Computed values

When GeSb$_6$S$_{10}$ (R$\bar{3}$m) (1.5 GPa) is calculated with r2SCAN+rVV10, the average volume per atom is 22.9 Å³/atom.